Calculated properties

crystal & space group & functional & phonon energy at 50% accumulation of the 77 K electrical resistivity [meV] \\
\hline
hexagonal YPtIn & #189 & PBEsol + spin-orbit coupling & 11 \\
1T-iridium ditelluride & - & PBEsol + spin-orbit coupling & 9.5 \\
B20 PtAl & - & r2SCAN & 12 \\
CaRu2SiP & I4mm & r2SCAN & 17 \\
Zr4BN3 & Pm-3m & r2SCAN & 16 \\
MoP & I41md & r2SCAN & 21 \\
L12 ScPt3 & Pm-3m & PBEsol + spin-orbit coupling & 13 \\
hexagonal LaAuIn & #189 & r2SCAN & 8.4 \\
hexagonal SrPd5 & #191 & r2SCAN & 9.3 \\
tetragonal Sc3Ni2Ga & #123 & r2SCAN & 9.6 \\
β1-NiZn & P4/mmm & r2SCAN & 15 \\
CsCl-type LaIn & #221 & r2SCAN & 3.9 \\
tetragonal Mg14ZnIn & #123 & r2SCAN & 10 \\
orthorhombic magnesium silicide & #62 & r2SCAN & 14 \\
hexagonal WRu3 & #187 & r2SCAN & 18 \\
FeB-type YNi & - & r2SCAN & 12 \\
CaCuIn2 & Cmcm & r2SCAN & 10 \\
monoclinic Zr6N5 & #12 & r2SCAN & 20 \\
trigonal divanadium carbide & #164 & r2SCAN & 22 \\
orthorhombic nickel monoboride & #63 & r2SCAN & 22 \\
cubic ZrNiBi & #216 & r2SCAN & 9.0 \\
tetragonal ScPdPt2 & #123 & PBEsol + spin-orbit coupling & 13 \\
tetragonal tin monophosphide & - & r2SCAN & 13 \\
trigonal RhPtSb2 & #164 & r2SCAN & 7.5 \\